First-principles data

## TlSe-type InGaTe$_2$, -2% biaxial strain in the (110) plane
r2SCAN results
energy relative to the unstrained cell: 4.704 meV/atom
mean in-plane stress, positive in tension: -1.256 GPa

## orthorhombic Ga$_2$NSb (No. 26), +1.2% uniaxial strain along [100]
optPBE-vdW results
volume: 20 Å³/atom

## tetragonal Ca$_2$PdH$_4$ (No. 139)
MACE-MPA-0 (machine-learned potential) results
volume: 13 Å³/atom

## YLaSi2 (Amm2), on the lattice of CaLaSi2
WC results
density of states within about 0.2 eV of the Fermi level: 0.744 states/eV per atom
mean Fermi velocity: 3.030 10⁵ m/s